First-principles data

We ran revPBE+D3(BJ) on Ag<sub>3</sub>Cl<sub>2</sub>Br [P-6m2] and found that its lowest Γ-point phonon frequency excluding acoustic modes (imaginary reported as negative) is 12.94 cm^-1.

We ran RPBE on the barium zirconium titanium oxide Ba<sub>2</sub>ZrTiO<sub>6</sub> [P4/mmm] (remark: doubtful) and found that its directionally averaged hole effective mass (harmonic mean) is 1.249 m₀.

When the indium gallium aluminum oxide In<sub>2</sub>GaAlO<sub>6</sub> [R3] (ε_[11-20] = -3%, uniaxial) is calculated with HSE06@PBE, the theoretical bandgap energy is 3.81 eV.

When LiOsSi<sub>2</sub>O<sub>6</sub> [Fm-3m] is calculated with DFT-PBE, the DOS within ~0.2 eV of E<sub>F</sub> is 0.299 states/eV per atom.